Compound & System & Method & Remark & Mean length of the stretching bonds [Å] \\
\hline
α-cristobalite SiO2(101) with 4.9 single silanols per nm² & band of the O-H stretch of hydrogen-bonded OH bonded to Si (the lower in wavenumber of 2 such; one mode per cell) at the reacting site after the step O-H* + RuCpEt(CO)2 → O-Ru(C5H5)(CO)2* + C2H6, 1.6 nm² cell & rev-vdW-DF2 & the product may have lower forms & 0.993 \\